Computed values

tetragonal ZnV<sub>2</sub>OTe<sub>2</sub> [I-4m2] | r2SCAN+rVV10 | largest atomic moment: 1.83 μB | magnetisation: 0.00 T | lead of parallel spins over the best other order: -224 meV per magnetic atom
tetragonal Mn<sub>3</sub>InAl<sub>5</sub> [P4/nmm] | r²SCAN | largest atomic moment: 3.47 μB | magnetisation: 0.00 T | size of the spin polarisation at Fermi level: 0.00 % | lead of parallel spins over the best other order: -60 meV per magnetic atom
FeRhAl2 [P4/mmm] | r²SCAN | largest atomic moment: 2.14 μB | magnetisation: 0.00 T | size of the spin polarisation at Fermi level: 0.00 % | lead of parallel spins over the best other order: -49 meV per magnetic atom
Y4O5 [P-43m] | r²SCAN | largest atomic moment: 0.06 μB | magnetisation: 0.15 T | size of the spin polarisation at Fermi level: 91 %
tetragonal Ti<sub>5</sub>Fe<sub>2</sub>GaC<sub>5</sub> [P4/mmm] | PBEsol | largest atomic moment: 1.74 μB | magnetisation: 0.00 T | size of the spin polarisation at Fermi level: 0.00 % | lead of parallel spins over the best other order: -20 meV per magnetic atom
monoclinic NaAgFe<sub>2</sub>S<sub>4</sub> [Pc] | r²SCAN | largest atomic moment: 3.43 μB | lead of parallel spins over the best other order: -513 meV per magnetic atom
triclinic Sn<sub>2</sub>NbSiS<sub>6</sub> [P1] | r2SCAN+rVV10 | largest atomic moment: 0.40 μB | magnetisation: 0.00 T | size of the spin polarisation at Fermi level: 0.00 % | lead of parallel spins over the best other order: -9 meV per magnetic atom
CaMn2N3 [P2/c] | r²SCAN | largest atomic moment: 2.54 μB | magnetisation: 0.00 T | lead of parallel spins over the best other order: -318 meV per magnetic atom
NiFeAl2S5 [R3m] | r2SCAN+rVV10 | largest atomic moment: 3.34 μB | magnetisation: 0.14 T | lead of parallel spins over the best other order: -140 meV per magnetic atom
tetragonal CrCl [I4/mmm] | r²SCAN | largest atomic moment: 4.15 μB | magnetisation: 0.00 T | lead of parallel spins over the best other order: -83 meV per magnetic atom
orthorhombic Cu<sub>2</sub>IrO<sub>4</sub> [Imma] | r²SCAN | largest atomic moment: 0.44 μB | magnetisation: 0.12 T | size of the spin polarisation at Fermi level: 43 %
tetragonal Co<sub>8</sub>Ga [I4/mmm] | r²SCAN | largest atomic moment: 1.87 μB | magnetisation: 1.63 T | size of the spin polarisation at Fermi level: 52 % | lead of parallel spins over the best other order: 193 meV per magnetic atom
rhombohedral K<sub>2</sub>Tc(BO<sub>3</sub>)<sub>2</sub> [R-3m] | r²SCAN | largest atomic moment: 1.71 μB | magnetisation: 0.00 T | lead of parallel spins over the best other order: -41.5 meV per magnetic atom
monoclinic MnCuZnP<sub>2</sub> [C2/m] | r2SCAN+rVV10 | largest atomic moment: 3.54 μB | magnetisation: 0.00 T | size of the spin polarisation at Fermi level: 0.00 % | lead of parallel spins over the best other order: -85 meV per magnetic atom
3C-BaOsO<sub>3</sub> | PBEsol | largest atomic moment: 0.33 μB | magnetisation: 0.14 T | size of the spin polarisation at Fermi level: 9 % | lead of parallel spins over the best other order: 6 meV per magnetic atom
triclinic Cu<sub>2</sub>Al<sub>2</sub>O<sub>5</sub> [P-1] | r²SCAN | largest atomic moment: 0.61 μB | magnetisation: 0.00 T | lead of parallel spins over the best other order: -60 meV per magnetic atom
monoclinic Mn<sub>2</sub>MoF<sub>7</sub> [P2<sub>1</sub>] | r2SCAN+U | largest atomic moment: 4.13 μB | magnetisation: 0.00 T | lead of parallel spins over the best other order: -13 meV per magnetic atom
triclinic Sc<sub>5</sub>MgSi [P-1] | r²SCAN (remark: the magnetic order is undecided) | largest atomic moment: 0.47 μB | magnetisation: 0.00 T | size of the spin polarisation at Fermi level: 0.00 % | lead of parallel spins over the best other order: -4 meV per magnetic atom
LaCuO3 [Fd-3m] | r2SCAN+U | largest atomic moment: 0.81 μB | magnetisation: 0.00 T | size of the spin polarisation at Fermi level: 0.00 % | lead of parallel spins over the best other order: -73 meV per magnetic atom
Ni2Cr2Se5 [C2/m] | r2SCAN+rVV10 | largest atomic moment: 2.90 μB | magnetisation: 0.00 T
monoclinic Cu<sub>5</sub>ScO<sub>4</sub> [Pc] | r²SCAN | largest atomic moment: 0.57 μB | magnetisation: 0.00 T | size of the spin polarisation at Fermi level: 0.00 % | lead of parallel spins over the best other order: -55 meV per magnetic atom
tetragonal PbTiO<sub>2</sub> [P4/mmm] | r2SCAN+U+rVV10 (remark: the magnetic order is undecided) | largest atomic moment: 0.17 μB | magnetisation: 0.00 T | size of the spin polarisation at Fermi level: 0.00 % | lead of parallel spins over the best other order: -1 meV per magnetic atom
Sc2TcO5 [C2/c] | r²SCAN | largest atomic moment: 1.59 μB | magnetisation: 0.00 T | lead of parallel spins over the best other order: -144 meV per magnetic atom
SrCrSnAs2 [P4/nmm] | r²SCAN | largest atomic moment: 3.03 μB | magnetisation: 0.00 T | size of the spin polarisation at Fermi level: 0.00 % | lead of parallel spins over the best other order: -14 meV per magnetic atom